Within PBEsol ΔSCF on r2SCAN+rVV10 geometries, a surface Mg atom (bonded to 5 O, and to Cl of the adsorbate; 0.1 Å above the adsorbate-free surface's top heavy atom) beside the adsorbed product of the step TiCl4 → TiCl3* + Cl* on bare MgO(100) (coverage 0.71 per nm²) (remark: its lab check passed, but had no case like this; its calibration, in a metal, may not carry over; the product may have lower forms) is found to have a Mg 2p3/2 core-level binding energy (CLBE, from the surface's pre-adsorption vacuum level, aligned to one measured peak) of 53.77 eV.